First-principles data

Q: What does transition-state theory on PBE0-D3(BJ) with Lindemann falloff give for the gas-phase reaction Al(C2H5)2(MeCp) → AlH(C2H5)(MeCp) + C2H4 (remark: the same calculation in ωB97M-V missed its lab check on main-group rates)?
A: The log10 k (s⁻¹) at 300 °C in 100 Pa N2 is -1.4.